crystal  case  functional  shortest distance from the molecule's C to the surface's Ru [Å]  height of the precursor's Ru above the undisturbed layer's top heavy atom [Å]  net Bader charge of the adsorbed molecule [e]
clean ruthenium (0001) surface  tricarbonyl(2,3-dimethylbutadiene)ruthenium adsorbed on a full inhibitor layer of bis(dimethylamino)dimethylsilane (bound by SiMe2(NMe2)2 → SiC6H17N2* + ½ H2; 1.9 per nm²), less one molecule per cell,, slab cell with a surface area of 1.57 nm²  r²SCAN+rVV10  1.93  -2.4  -1.70